Relaxed structures from a DFT study of an adlayer of SiH on Rh(100)

They can include metastable forms and reference structures, such as a clean host or a free molecule. Learned potentials proposed many of the starting structures, and made any amorphous part.

A slab (H9Rh80Si9), relaxed in rev-vdW-DF2 with the first 48 atoms held:
98
Lattice="10.7803 0 0 0 10.7803 0 0 0 25" pbc="T T F"
Rh 0 0 6
Rh 2.695 0 6
Rh 5.39 0 6
Rh 8.085 0 6
Rh 0 2.695 6
Rh 2.695 2.695 6
Rh 5.39 2.695 6
Rh 8.085 2.695 6
Rh 0 5.39 6
Rh 2.695 5.39 6
Rh 5.39 5.39 6
Rh 8.085 5.39 6
Rh 0 8.085 6
Rh 2.695 8.085 6
Rh 5.39 8.085 6
Rh 8.085 8.085 6
Rh 1.347 1.347 7.906
Rh 4.043 1.347 7.906
Rh 6.738 1.347 7.906
Rh 9.433 1.347 7.906
Rh 1.347 4.043 7.906
Rh 4.043 4.043 7.906
Rh 6.738 4.043 7.906
Rh 9.433 4.043 7.906
Rh 1.347 6.738 7.906
Rh 4.043 6.738 7.906
Rh 6.738 6.738 7.906
Rh 9.433 6.738 7.906
Rh 1.347 9.433 7.906
Rh 4.043 9.433 7.906
Rh 6.738 9.433 7.906
Rh 9.433 9.433 7.906
Rh 0 0 9.811
Rh 2.695 0 9.811
Rh 5.39 0 9.811
Rh 8.085 0 9.811
Rh 0 2.695 9.811
Rh 2.695 2.695 9.811
Rh 5.39 2.695 9.811
Rh 8.085 2.695 9.811
Rh 0 5.39 9.811
Rh 2.695 5.39 9.811
Rh 5.39 5.39 9.811
Rh 8.085 5.39 9.811
Rh 0 8.085 9.811
Rh 2.695 8.085 9.811
Rh 5.39 8.085 9.811
Rh 8.085 8.085 9.811
Rh 1.343 1.341 11.748
Rh 6.742 1.342 11.73
Rh 9.449 1.342 11.696
Rh 4.031 1.36 11.711
Rh 1.355 4.035 11.719
Rh 4.05 4.047 11.748
Rh 6.723 4.043 11.704
Rh 9.435 4.042 11.739
Rh 1.348 6.735 11.739
Rh 4.048 6.721 11.696
Rh 6.737 6.739 11.743
Rh 9.43 6.741 11.673
Rh 1.347 9.448 11.704
Rh 4.048 9.428 11.73
Rh 6.724 9.446 11.692
Rh 9.431 9.433 11.743
Rh 5.378 0.012 13.575
Rh 8.087 2.69 13.594
Rh 8.101 5.399 13.611
Rh 10.759 5.411 13.606
Rh 2.701 8.083 13.594
Rh 5.395 8.109 13.615
Rh 8.084 8.087 13.62
Rh 10.771 8.069 13.611
Rh 8.061 10.776 13.615
Rh 2.7 2.69 13.72
Rh 5.415 2.665 13.653
Rh 10.752 2.694 13.748
Rh 2.696 5.419 13.748
Rh 2.725 10.755 13.653
Rh 5.421 5.419 13.764
Rh 10.752 10.749 13.764
Si 6.734 9.437 15.047
Si 1.425 1.308 15.105
Si 9.289 1.336 15.102
Si 4.082 3.965 15.105
Si 6.878 4.027 15.077
Si 1.223 4.168 15.106
Si 9.418 6.752 15.06
Si 4.055 6.881 15.102
Si 1.363 9.292 15.077
H 1.402 1.316 16.606
H 9.253 1.357 16.605
H 4.074 3.988 16.605
H 6.904 3.99 16.58
H 1.251 4.139 16.608
H 9.433 6.737 16.565
H 4.033 6.917 16.605
H 1.4 9.267 16.58
H 6.713 9.457 16.552

A slab (H9Rh80Si9), relaxed in rev-vdW-DF2 with the first 48 atoms held:
98
Lattice="10.7803 0 0 0 10.7803 0 0 0 25" pbc="T T F"
Rh 0 0 6
Rh 2.695 0 6
Rh 5.39 0 6
Rh 8.085 0 6
Rh 0 2.695 6
Rh 2.695 2.695 6
Rh 5.39 2.695 6
Rh 8.085 2.695 6
Rh 0 5.39 6
Rh 2.695 5.39 6
Rh 5.39 5.39 6
Rh 8.085 5.39 6
Rh 0 8.085 6
Rh 2.695 8.085 6
Rh 5.39 8.085 6
Rh 8.085 8.085 6
Rh 1.347 1.347 7.906
Rh 4.043 1.347 7.906
Rh 6.738 1.347 7.906
Rh 9.433 1.347 7.906
Rh 1.347 4.043 7.906
Rh 4.043 4.043 7.906
Rh 6.738 4.043 7.906
Rh 9.433 4.043 7.906
Rh 1.347 6.738 7.906
Rh 4.043 6.738 7.906
Rh 6.738 6.738 7.906
Rh 9.433 6.738 7.906
Rh 1.347 9.433 7.906
Rh 4.043 9.433 7.906
Rh 6.738 9.433 7.906
Rh 9.433 9.433 7.906
Rh 0 0 9.811
Rh 2.695 0 9.811
Rh 5.39 0 9.811
Rh 8.085 0 9.811
Rh 0 2.695 9.811
Rh 2.695 2.695 9.811
Rh 5.39 2.695 9.811
Rh 8.085 2.695 9.811
Rh 0 5.39 9.811
Rh 2.695 5.39 9.811
Rh 5.39 5.39 9.811
Rh 8.085 5.39 9.811
Rh 0 8.085 9.811
Rh 2.695 8.085 9.811
Rh 5.39 8.085 9.811
Rh 8.085 8.085 9.811
Rh 4.043 1.347 11.721
Rh 9.433 1.348 11.702
Rh 1.347 4.027 11.708
Rh 4.043 4.035 11.748
Rh 6.738 4.027 11.708
Rh 9.433 4.057 11.711
Rh 1.354 6.738 11.741
Rh 4.043 6.738 11.677
Rh 6.731 6.738 11.741
Rh 9.433 6.738 11.662
Rh 1.347 9.449 11.708
Rh 4.043 9.44 11.748
Rh 6.738 9.449 11.708
Rh 9.433 9.419 11.711
Rh 1.347 1.347 11.765
Rh 6.739 1.347 11.765
Rh 8.126 2.722 13.644
Rh 10.74 2.722 13.644
Rh 2.703 5.402 13.618
Rh 5.382 5.402 13.618
Rh 8.1 5.405 13.599
Rh 10.766 5.405 13.599
Rh 2.703 8.074 13.618
Rh 5.382 8.074 13.618
Rh 8.1 8.07 13.599
Rh 10.766 8.07 13.599
Rh 8.126 10.753 13.644
Rh 10.739 10.753 13.644
Rh 2.692 2.721 13.758
Rh 5.393 2.721 13.758
Rh 2.692 10.755 13.758
Rh 5.393 10.755 13.758
Si 1.195 1.347 15.08
Si 4.043 1.347 15.149
Si 6.89 1.348 15.08
Si 1.312 4.183 15.076
Si 6.773 4.183 15.076
Si 4.043 6.737 15.064
Si 9.432 6.737 15.055
Si 1.312 9.292 15.076
Si 6.773 9.292 15.076
H 1.22 1.347 16.58
H 6.865 1.348 16.58
H 1.281 4.188 16.579
H 6.804 4.19 16.579
H 4.044 6.737 16.569
H 9.431 6.737 16.559
H 1.281 9.287 16.579
H 6.804 9.286 16.58
H 4.043 1.347 16.651

A slab (H9Rh80Si9), relaxed in rev-vdW-DF2 with the first 48 atoms held:
98
Lattice="10.7803 0 0 0 10.7803 0 0 0 25" pbc="T T F"
Rh 0 0 6
Rh 2.695 0 6
Rh 5.39 0 6
Rh 8.085 0 6
Rh 0 2.695 6
Rh 2.695 2.695 6
Rh 5.39 2.695 6
Rh 8.085 2.695 6
Rh 0 5.39 6
Rh 2.695 5.39 6
Rh 5.39 5.39 6
Rh 8.085 5.39 6
Rh 0 8.085 6
Rh 2.695 8.085 6
Rh 5.39 8.085 6
Rh 8.085 8.085 6
Rh 1.347 1.347 7.906
Rh 4.043 1.347 7.906
Rh 6.738 1.347 7.906
Rh 9.433 1.347 7.906
Rh 1.347 4.043 7.906
Rh 4.043 4.043 7.906
Rh 6.738 4.043 7.906
Rh 9.433 4.043 7.906
Rh 1.347 6.738 7.906
Rh 4.043 6.738 7.906
Rh 6.738 6.738 7.906
Rh 9.433 6.738 7.906
Rh 1.347 9.433 7.906
Rh 4.043 9.433 7.906
Rh 6.738 9.433 7.906
Rh 9.433 9.433 7.906
Rh 0 0 9.811
Rh 2.695 0 9.811
Rh 5.39 0 9.811
Rh 8.085 0 9.811
Rh 0 2.695 9.811
Rh 2.695 2.695 9.811
Rh 5.39 2.695 9.811
Rh 8.085 2.695 9.811
Rh 0 5.39 9.811
Rh 2.695 5.39 9.811
Rh 5.39 5.39 9.811
Rh 8.085 5.39 9.811
Rh 0 8.085 9.811
Rh 2.695 8.085 9.811
Rh 5.39 8.085 9.811
Rh 8.085 8.085 9.811
Rh 1.332 1.347 11.694
Rh 4.043 1.347 11.736
Rh 6.754 1.347 11.681
Rh 1.349 4.041 11.74
Rh 4.052 4.046 11.712
Rh 9.433 4.027 11.697
Rh 6.728 4.051 11.724
Rh 1.364 6.738 11.699
Rh 6.717 6.738 11.691
Rh 9.436 6.738 11.734
Rh 1.349 9.435 11.74
Rh 4.052 9.429 11.712
Rh 6.728 9.425 11.724
Rh 9.433 9.449 11.697
Rh 9.432 1.347 11.76
Rh 4.042 6.738 11.766
Rh 2.702 0.01 13.606
Rh 5.411 0.031 13.564
Rh 2.702 2.685 13.606
Rh 5.411 2.664 13.564
Rh 8.043 2.716 13.646
Rh 8.088 5.395 13.588
Rh 10.774 5.392 13.603
Rh 8.088 8.081 13.588
Rh 10.775 8.083 13.603
Rh 8.043 10.759 13.646
Rh 0.015 2.713 13.757
Rh 2.669 5.36 13.756
Rh 5.424 5.351 13.759
Rh 2.669 8.115 13.756
Rh 5.424 8.124 13.759
Rh 0.015 10.763 13.757
Si 1.466 1.347 15.101
Si 9.31 1.347 15.078
Si 4.061 3.882 15.083
Si 9.404 4.161 15.072
Si 1.204 6.738 15.097
Si 4.049 6.738 15.104
Si 6.888 6.738 15.093
Si 9.404 9.314 15.072
Si 4.061 9.593 15.083
H 1.508 1.347 16.604
H 9.328 1.347 16.579
H 4.065 3.832 16.586
H 9.373 4.192 16.575
H 1.161 6.738 16.6
H 4.048 6.738 16.603
H 6.945 6.738 16.595
H 9.373 9.283 16.575
H 4.065 9.643 16.586

A slab (H12Rh80Si12), relaxed in rev-vdW-DF2 with the first 48 atoms held:
104
Lattice="10.7803 0 0 0 10.7803 0 0 0 25" pbc="T T F"
Rh 0 0 6
Rh 2.695 0 6
Rh 5.39 0 6
Rh 8.085 0 6
Rh 0 2.695 6
Rh 2.695 2.695 6
Rh 5.39 2.695 6
Rh 8.085 2.695 6
Rh 0 5.39 6
Rh 2.695 5.39 6
Rh 5.39 5.39 6
Rh 8.085 5.39 6
Rh 0 8.085 6
Rh 2.695 8.085 6
Rh 5.39 8.085 6
Rh 8.085 8.085 6
Rh 1.347 1.347 7.906
Rh 4.043 1.347 7.906
Rh 6.738 1.347 7.906
Rh 9.433 1.347 7.906
Rh 1.347 4.043 7.906
Rh 4.043 4.043 7.906
Rh 6.738 4.043 7.906
Rh 9.433 4.043 7.906
Rh 1.347 6.738 7.906
Rh 4.043 6.738 7.906
Rh 6.738 6.738 7.906
Rh 9.433 6.738 7.906
Rh 1.347 9.433 7.906
Rh 4.043 9.433 7.906
Rh 6.738 9.433 7.906
Rh 9.433 9.433 7.906
Rh 0 0 9.811
Rh 2.695 0 9.811
Rh 5.39 0 9.811
Rh 8.085 0 9.811
Rh 0 2.695 9.811
Rh 2.695 2.695 9.811
Rh 5.39 2.695 9.811
Rh 8.085 2.695 9.811
Rh 0 5.39 9.811
Rh 2.695 5.39 9.811
Rh 5.39 5.39 9.811
Rh 8.085 5.39 9.811
Rh 0 8.085 9.811
Rh 2.695 8.085 9.811
Rh 5.39 8.085 9.811
Rh 8.085 8.085 9.811
Rh 4.043 1.347 11.713
Rh 6.751 1.333 11.698
Rh 9.433 1.348 11.73
Rh 1.334 1.361 11.698
Rh 1.347 4.043 11.73
Rh 6.738 4.043 11.713
Rh 9.447 4.029 11.698
Rh 4.029 4.056 11.698
Rh 1.361 6.724 11.698
Rh 4.043 6.738 11.73
Rh 9.433 6.738 11.713
Rh 6.724 6.752 11.698
Rh 1.347 9.433 11.713
Rh 4.056 9.419 11.698
Rh 6.738 9.433 11.73
Rh 9.419 9.447 11.698
Rh 2.695 0 13.555
Rh 5.39 2.695 13.556
Rh 8.085 5.39 13.555
Rh 0 8.085 13.556
Rh 5.372 0.018 13.735
Rh 2.713 2.677 13.734
Rh 8.066 2.713 13.733
Rh 5.409 5.372 13.733
Rh 10.762 5.409 13.733
Rh 2.677 8.104 13.734
Rh 8.103 8.067 13.733
Rh 0.019 10.762 13.734
Rh 8.085 0 13.83
Rh -0.001 2.696 13.83
Rh 2.695 5.39 13.828
Rh 5.39 8.085 13.829
Si 1.502 1.192 15.119
Si 6.583 1.503 15.119
Si 4.198 3.888 15.119
Si 9.279 4.197 15.118
Si 6.893 6.583 15.119
Si 1.192 6.893 15.119
Si 9.587 9.278 15.119
Si 3.887 9.588 15.119
Si 9.433 1.347 15.162
Si 1.349 4.043 15.161
Si 4.043 6.738 15.161
Si 6.737 9.433 15.161
H 1.51 1.184 16.623
H 6.575 1.512 16.623
H 4.206 3.881 16.623
H 9.27 4.205 16.622
H 6.901 6.575 16.622
H 1.184 6.9 16.622
H 9.596 9.27 16.622
H 3.879 9.595 16.623
H 9.433 1.347 16.66
H 1.348 4.044 16.659
H 4.043 6.737 16.659
H 6.737 9.432 16.659

A slab (H12Rh80Si12), relaxed in rev-vdW-DF2 with the first 48 atoms held:
104
Lattice="10.7803 0 0 0 10.7803 0 0 0 25" pbc="T T F"
Rh 0 0 6
Rh 2.695 0 6
Rh 5.39 0 6
Rh 8.085 0 6
Rh 0 2.695 6
Rh 2.695 2.695 6
Rh 5.39 2.695 6
Rh 8.085 2.695 6
Rh 0 5.39 6
Rh 2.695 5.39 6
Rh 5.39 5.39 6
Rh 8.085 5.39 6
Rh 0 8.085 6
Rh 2.695 8.085 6
Rh 5.39 8.085 6
Rh 8.085 8.085 6
Rh 1.347 1.347 7.906
Rh 4.043 1.347 7.906
Rh 6.738 1.347 7.906
Rh 9.433 1.347 7.906
Rh 1.347 4.043 7.906
Rh 4.043 4.043 7.906
Rh 6.738 4.043 7.906
Rh 9.433 4.043 7.906
Rh 1.347 6.738 7.906
Rh 4.043 6.738 7.906
Rh 6.738 6.738 7.906
Rh 9.433 6.738 7.906
Rh 1.347 9.433 7.906
Rh 4.043 9.433 7.906
Rh 6.738 9.433 7.906
Rh 9.433 9.433 7.906
Rh 0 0 9.811
Rh 2.695 0 9.811
Rh 5.39 0 9.811
Rh 8.085 0 9.811
Rh 0 2.695 9.811
Rh 2.695 2.695 9.811
Rh 5.39 2.695 9.811
Rh 8.085 2.695 9.811
Rh 0 5.39 9.811
Rh 2.695 5.39 9.811
Rh 5.39 5.39 9.811
Rh 8.085 5.39 9.811
Rh 0 8.085 9.811
Rh 2.695 8.085 9.811
Rh 5.39 8.085 9.811
Rh 8.085 8.085 9.811
Rh 4.043 1.348 11.731
Rh 6.726 1.332 11.699
Rh 9.433 1.347 11.711
Rh 1.359 1.363 11.699
Rh 1.349 4.043 11.734
Rh 4.032 4.043 11.719
Rh 6.725 4.043 11.712
Rh 9.452 4.043 11.673
Rh 1.359 6.722 11.699
Rh 4.043 6.738 11.731
Rh 9.433 6.738 11.711
Rh 6.726 6.753 11.699
Rh 1.36 9.433 11.712
Rh 4.053 9.433 11.719
Rh 6.736 9.433 11.734
Rh 9.413 9.433 11.672
Rh 8.084 2.71 13.556
Rh 8.084 5.375 13.557
Rh 0.002 8.1 13.557
Rh 0.002 10.765 13.557
Rh 8.145 0.021 13.743
Rh 5.415 2.698 13.719
Rh 10.72 2.675 13.743
Rh 5.415 5.387 13.719
Rh 10.72 5.411 13.743
Rh 2.67 8.088 13.719
Rh 8.145 8.065 13.743
Rh 2.67 10.777 13.719
Rh 5.429 0.001 13.831
Rh 2.656 2.694 13.831
Rh 2.656 5.391 13.831
Rh 5.429 8.084 13.831
Si 1.165 1.193 15.121
Si 4.043 1.347 15.139
Si 6.92 1.502 15.121
Si 4.167 4.043 15.15
Si 9.244 4.043 15.084
Si 6.92 6.583 15.121
Si 4.043 6.738 15.139
Si 1.165 6.893 15.121
Si 3.919 9.433 15.149
Si 9.622 9.433 15.084
Si 1.234 4.043 15.16
Si 6.851 9.433 15.16
H 1.181 1.171 16.623
H 4.043 1.348 16.637
H 6.905 1.523 16.624
H 4.13 4.043 16.65
H 9.169 4.042 16.586
H 6.905 6.562 16.623
H 4.043 6.738 16.637
H 1.18 6.913 16.623
H 3.956 9.432 16.65
H 9.696 9.433 16.586
H 1.244 4.043 16.658
H 6.841 9.433 16.658

A slab (H12Rh80Si12), relaxed in rev-vdW-DF2 with the first 48 atoms held:
104
Lattice="10.7803 0 0 0 10.7803 0 0 0 25" pbc="T T F"
Rh 0 0 6
Rh 2.695 0 6
Rh 5.39 0 6
Rh 8.085 0 6
Rh 0 2.695 6
Rh 2.695 2.695 6
Rh 5.39 2.695 6
Rh 8.085 2.695 6
Rh 0 5.39 6
Rh 2.695 5.39 6
Rh 5.39 5.39 6
Rh 8.085 5.39 6
Rh 0 8.085 6
Rh 2.695 8.085 6
Rh 5.39 8.085 6
Rh 8.085 8.085 6
Rh 1.347 1.347 7.906
Rh 4.043 1.347 7.906
Rh 6.738 1.347 7.906
Rh 9.433 1.347 7.906
Rh 1.347 4.043 7.906
Rh 4.043 4.043 7.906
Rh 6.738 4.043 7.906
Rh 9.433 4.043 7.906
Rh 1.347 6.738 7.906
Rh 4.043 6.738 7.906
Rh 6.738 6.738 7.906
Rh 9.433 6.738 7.906
Rh 1.347 9.433 7.906
Rh 4.043 9.433 7.906
Rh 6.738 9.433 7.906
Rh 9.433 9.433 7.906
Rh 0 0 9.811
Rh 2.695 0 9.811
Rh 5.39 0 9.811
Rh 8.085 0 9.811
Rh 0 2.695 9.811
Rh 2.695 2.695 9.811
Rh 5.39 2.695 9.811
Rh 8.085 2.695 9.811
Rh 0 5.39 9.811
Rh 2.695 5.39 9.811
Rh 5.39 5.39 9.811
Rh 8.085 5.39 9.811
Rh 0 8.085 9.811
Rh 2.695 8.085 9.811
Rh 5.39 8.085 9.811
Rh 8.085 8.085 9.811
Rh 9.433 1.345 11.721
Rh 1.358 1.353 11.713
Rh 4.043 1.355 11.718
Rh 6.728 1.352 11.713
Rh 1.352 4.04 11.715
Rh 4.043 4.035 11.733
Rh 6.733 4.04 11.715
Rh 9.433 4.047 11.712
Rh 1.341 6.734 11.715
Rh 4.043 6.716 11.673
Rh 6.744 6.734 11.715
Rh 9.433 6.736 11.692
Rh 1.339 9.442 11.693
Rh 4.043 9.444 11.714
Rh 6.747 9.442 11.693
Rh 9.433 9.423 11.708
Rh 2.705 8.084 13.559
Rh 5.38 8.084 13.559
Rh 8.087 2.681 13.701
Rh 10.778 2.681 13.701
Rh -0.001 5.414 13.709
Rh 2.69 5.445 13.725
Rh 5.396 5.445 13.725
Rh 8.086 5.414 13.709
Rh 0.015 8.069 13.722
Rh 8.07 8.069 13.722
Rh 2.694 10.755 13.727
Rh 5.392 10.755 13.727
Rh 8.088 10.768 13.689
Rh 10.778 10.768 13.689
Rh 2.692 2.687 13.839
Rh 5.393 2.687 13.839
Si 1.222 1.307 15.138
Si 6.864 1.307 15.138
Si 9.433 3.958 15.094
Si 4.043 4.128 15.14
Si 1.331 4.168 15.129
Si 6.754 4.168 15.129
Si 9.433 6.748 15.133
Si 4.043 6.928 15.081
Si 1.482 9.274 15.099
Si 6.603 9.274 15.099
Si 9.433 9.508 15.103
Si 4.043 1.194 15.174
H 1.242 1.298 16.639
H 6.843 1.298 16.638
H 9.433 4.011 16.594
H 1.305 4.109 16.628
H 4.043 4.143 16.638
H 6.781 4.109 16.628
H 9.433 6.732 16.635
H 4.043 6.98 16.584
H 1.462 9.296 16.602
H 6.624 9.296 16.602
H 9.433 9.485 16.604
H 4.043 1.233 16.674

A slab (H12Rh80Si12), relaxed in rev-vdW-DF2 with the first 48 atoms held:
104
Lattice="10.7803 0 0 0 10.7803 0 0 0 25" pbc="T T F"
Rh 0 0 6
Rh 2.695 0 6
Rh 5.39 0 6
Rh 8.085 0 6
Rh 0 2.695 6
Rh 2.695 2.695 6
Rh 5.39 2.695 6
Rh 8.085 2.695 6
Rh 0 5.39 6
Rh 2.695 5.39 6
Rh 5.39 5.39 6
Rh 8.085 5.39 6
Rh 0 8.085 6
Rh 2.695 8.085 6
Rh 5.39 8.085 6
Rh 8.085 8.085 6
Rh 1.347 1.347 7.906
Rh 4.043 1.347 7.906
Rh 6.738 1.347 7.906
Rh 9.433 1.347 7.906
Rh 1.347 4.043 7.906
Rh 4.043 4.043 7.906
Rh 6.738 4.043 7.906
Rh 9.433 4.043 7.906
Rh 1.347 6.738 7.906
Rh 4.043 6.738 7.906
Rh 6.738 6.738 7.906
Rh 9.433 6.738 7.906
Rh 1.347 9.433 7.906
Rh 4.043 9.433 7.906
Rh 6.738 9.433 7.906
Rh 9.433 9.433 7.906
Rh 0 0 9.811
Rh 2.695 0 9.811
Rh 5.39 0 9.811
Rh 8.085 0 9.811
Rh 0 2.695 9.811
Rh 2.695 2.695 9.811
Rh 5.39 2.695 9.811
Rh 8.085 2.695 9.811
Rh 0 5.39 9.811
Rh 2.695 5.39 9.811
Rh 5.39 5.39 9.811
Rh 8.085 5.39 9.811
Rh 0 8.085 9.811
Rh 2.695 8.085 9.811
Rh 5.39 8.085 9.811
Rh 8.085 8.085 9.811
Rh 1.347 1.348 11.691
Rh 4.043 1.347 11.718
Rh 6.738 1.348 11.691
Rh 9.433 1.348 11.718
Rh 1.348 4.039 11.711
Rh 4.043 4.046 11.711
Rh 6.738 4.039 11.711
Rh 9.433 4.046 11.711
Rh 1.347 6.738 11.718
Rh 4.043 6.738 11.691
Rh 6.738 6.738 11.718
Rh 9.433 6.738 11.691
Rh 1.347 9.436 11.711
Rh 4.043 9.429 11.711
Rh 6.738 9.436 11.711
Rh 9.433 9.43 11.711
Rh 2.697 0.021 13.706
Rh 5.388 0.021 13.706
Rh 8.088 0.021 13.706
Rh 10.778 0.021 13.706
Rh 2.697 2.675 13.706
Rh 5.388 2.675 13.706
Rh 8.087 2.675 13.706
Rh 10.778 2.675 13.707
Rh 0.002 5.411 13.706
Rh 2.693 5.411 13.706
Rh 5.392 5.411 13.706
Rh 8.083 5.411 13.706
Rh 0.002 8.065 13.707
Rh 2.693 8.065 13.706
Rh 5.392 8.065 13.706
Rh 8.083 8.065 13.706
Si 1.347 1.347 15.13
Si 6.738 1.347 15.13
Si 4.043 3.957 15.094
Si 9.433 3.956 15.095
Si 1.347 4.129 15.094
Si 6.738 4.129 15.094
Si 4.043 6.738 15.13
Si 9.433 6.738 15.13
Si 1.347 9.347 15.095
Si 6.738 9.347 15.094
Si 4.043 9.519 15.094
Si 9.433 9.519 15.094
H 1.348 1.347 16.631
H 6.737 1.347 16.631
H 4.043 4.016 16.593
H 9.433 4.017 16.593
H 1.348 4.069 16.593
H 6.738 4.069 16.593
H 4.043 6.738 16.631
H 9.433 6.737 16.631
H 1.348 9.406 16.593
H 6.738 9.406 16.593
H 4.043 9.46 16.593
H 9.433 9.459 16.593

A slab (H14Rh80Si14), relaxed in rev-vdW-DF2 with the first 48 atoms held:
108
Lattice="10.7803 0 0 0 10.7803 0 0 0 25" pbc="T T F"
Rh 0 0 6
Rh 2.695 0 6
Rh 5.39 0 6
Rh 8.085 0 6
Rh 0 2.695 6
Rh 2.695 2.695 6
Rh 5.39 2.695 6
Rh 8.085 2.695 6
Rh 0 5.39 6
Rh 2.695 5.39 6
Rh 5.39 5.39 6
Rh 8.085 5.39 6
Rh 0 8.085 6
Rh 2.695 8.085 6
Rh 5.39 8.085 6
Rh 8.085 8.085 6
Rh 1.347 1.347 7.906
Rh 4.043 1.347 7.906
Rh 6.738 1.347 7.906
Rh 9.433 1.347 7.906
Rh 1.347 4.043 7.906
Rh 4.043 4.043 7.906
Rh 6.738 4.043 7.906
Rh 9.433 4.043 7.906
Rh 1.347 6.738 7.906
Rh 4.043 6.738 7.906
Rh 6.738 6.738 7.906
Rh 9.433 6.738 7.906
Rh 1.347 9.433 7.906
Rh 4.043 9.433 7.906
Rh 6.738 9.433 7.906
Rh 9.433 9.433 7.906
Rh 0 0 9.811
Rh 2.695 0 9.811
Rh 5.39 0 9.811
Rh 8.085 0 9.811
Rh 0 2.695 9.811
Rh 2.695 2.695 9.811
Rh 5.39 2.695 9.811
Rh 8.085 2.695 9.811
Rh 0 5.39 9.811
Rh 2.695 5.39 9.811
Rh 5.39 5.39 9.811
Rh 8.085 5.39 9.811
Rh 0 8.085 9.811
Rh 2.695 8.085 9.811
Rh 5.39 8.085 9.811
Rh 8.085 8.085 9.811
Rh 1.347 1.347 11.702
Rh 4.056 1.347 11.696
Rh 6.737 1.348 11.711
Rh 9.419 1.347 11.696
Rh 4.043 4.043 11.703
Rh 6.738 4.029 11.696
Rh 9.433 4.043 11.703
Rh 1.347 4.056 11.696
Rh 1.347 6.738 11.711
Rh 4.029 6.738 11.696
Rh 6.738 6.738 11.702
Rh 9.446 6.738 11.696
Rh 1.347 9.419 11.696
Rh 4.043 9.433 11.703
Rh 6.737 9.446 11.696
Rh 9.433 9.433 11.702
Rh 0.012 0.012 13.68
Rh 2.682 0.012 13.679
Rh 0.012 2.683 13.679
Rh 2.682 2.683 13.679
Rh 5.402 5.402 13.679
Rh 8.072 5.402 13.68
Rh 5.402 8.073 13.68
Rh 8.072 8.073 13.679
Rh 5.397 0.008 13.819
Rh 8.077 0.008 13.819
Rh 5.397 2.688 13.819
Rh 8.077 2.687 13.819
Rh 0.007 5.398 13.818
Rh 2.687 5.398 13.819
Rh 0.007 8.078 13.819
Rh 2.687 8.078 13.819
Si 3.881 1.348 15.142
Si 9.594 1.348 15.143
Si 1.347 3.881 15.143
Si 4.042 4.042 15.118
Si 9.432 4.043 15.118
Si 6.737 4.204 15.143
Si 4.204 6.738 15.143
Si 9.271 6.738 15.143
Si 6.738 9.271 15.143
Si 4.043 9.433 15.118
Si 9.432 9.433 15.118
Si 1.348 9.594 15.143
Si 6.737 1.348 15.216
Si 1.347 6.738 15.217
H 3.901 1.347 16.643
H 9.569 1.347 16.643
H 1.346 3.903 16.643
H 4.04 4.042 16.615
H 9.43 4.043 16.616
H 6.737 4.182 16.643
H 4.179 6.738 16.643
H 9.291 6.738 16.643
H 6.735 9.294 16.643
H 4.04 9.433 16.616
H 9.429 9.431 16.616
H 1.346 9.572 16.643
H 6.736 1.348 16.713
H 1.346 6.738 16.713

A slab (H14Rh80Si14), relaxed in rev-vdW-DF2 with the first 48 atoms held:
108
Lattice="10.7803 0 0 0 10.7803 0 0 0 25" pbc="T T F"
Rh 0 0 6
Rh 2.695 0 6
Rh 5.39 0 6
Rh 8.085 0 6
Rh 0 2.695 6
Rh 2.695 2.695 6
Rh 5.39 2.695 6
Rh 8.085 2.695 6
Rh 0 5.39 6
Rh 2.695 5.39 6
Rh 5.39 5.39 6
Rh 8.085 5.39 6
Rh 0 8.085 6
Rh 2.695 8.085 6
Rh 5.39 8.085 6
Rh 8.085 8.085 6
Rh 1.347 1.347 7.906
Rh 4.043 1.347 7.906
Rh 6.738 1.347 7.906
Rh 9.433 1.347 7.906
Rh 1.347 4.043 7.906
Rh 4.043 4.043 7.906
Rh 6.738 4.043 7.906
Rh 9.433 4.043 7.906
Rh 1.347 6.738 7.906
Rh 4.043 6.738 7.906
Rh 6.738 6.738 7.906
Rh 9.433 6.738 7.906
Rh 1.347 9.433 7.906
Rh 4.043 9.433 7.906
Rh 6.738 9.433 7.906
Rh 9.433 9.433 7.906
Rh 0 0 9.811
Rh 2.695 0 9.811
Rh 5.39 0 9.811
Rh 8.085 0 9.811
Rh 0 2.695 9.811
Rh 2.695 2.695 9.811
Rh 5.39 2.695 9.811
Rh 8.085 2.695 9.811
Rh 0 5.39 9.811
Rh 2.695 5.39 9.811
Rh 5.39 5.39 9.811
Rh 8.085 5.39 9.811
Rh 0 8.085 9.811
Rh 2.695 8.085 9.811
Rh 5.39 8.085 9.811
Rh 8.085 8.085 9.811
Rh 9.437 1.344 11.711
Rh 1.346 1.353 11.71
Rh 4.04 1.356 11.699
Rh 6.742 1.352 11.71
Rh 1.35 4.034 11.699
Rh 4.044 4.037 11.71
Rh 6.734 4.046 11.711
Rh 9.428 4.038 11.71
Rh 1.34 6.73 11.693
Rh 4.059 6.721 11.677
Rh 6.743 6.736 11.71
Rh 9.424 6.74 11.699
Rh 1.331 9.449 11.677
Rh 4.05 9.441 11.693
Rh 6.746 9.43 11.699
Rh 9.428 9.434 11.71
Rh 2.695 8.085 13.521
Rh 0.017 5.407 13.688
Rh 2.681 5.433 13.712
Rh 0.043 8.071 13.712
Rh 5.347 8.099 13.712
Rh 2.709 10.737 13.712
Rh 5.373 10.763 13.687
Rh 0.028 2.691 13.802
Rh 2.695 2.695 13.821
Rh 5.362 2.699 13.802
Rh 8.085 2.695 13.779
Rh 5.356 5.425 13.807
Rh 8.082 5.418 13.802
Rh 8.085 8.085 13.821
Rh 0.034 10.746 13.807
Rh 8.089 10.752 13.802
Si 6.71 1.32 15.131
Si 9.461 4.07 15.131
Si 3.853 6.927 15.114
Si 1.537 9.243 15.114
Si 4.038 1.189 15.151
Si 1.389 1.294 15.166
Si 9.445 1.336 15.157
Si 4.001 4.097 15.166
Si 6.726 4.054 15.157
Si 1.352 4.201 15.151
Si 9.591 6.742 15.151
Si 6.684 6.779 15.166
Si 6.58 9.428 15.151
Si 9.487 9.391 15.166
H 6.714 1.324 16.628
H 9.457 4.066 16.628
H 3.845 6.934 16.617
H 1.544 9.236 16.617
H 4.059 1.235 16.651
H 1.377 1.296 16.663
H 9.43 1.35 16.653
H 6.74 4.04 16.653
H 4.013 4.094 16.663
H 1.331 4.154 16.651
H 9.544 6.721 16.651
H 6.686 6.767 16.663
H 6.625 9.45 16.651
H 9.484 9.403 16.663
